Simulation summary

[transition-state theory on r2SCAN+rVV10 (no better than guessing on published processes)] adsorbate-free TiN(100) versus a-Si₃N₄ with coverages of 4.3 NH₂ nm⁻² and 4.3 NH nm⁻², initial uptake of bis(ethylcyclopentadienyl)ruthenium after the inhibitor trimethoxy(phenyl)silane (100 Pa; a full layer wherever it stays), at 10 Pa precursor (remark: this method missed its lab check on sticking probabilities; first steps on ideal surfaces, not a film's selectivity; one patch of a glass that a learned potential made; the limits are for a further step that takes 1 s or no time; the slab has a lower form; this approach missed its lab check on selectivity; uptake on Si3N4 is rough; uptake on TiN(100) may be too low): lower end of the estimated range of log10 of the TiN(100) versus Si₃N₄ uptake-rate ratio at 350 °C = 11.4, log10(r_TiN(100)/r_Si₃N₄) upper bound (350 °C) = 15.0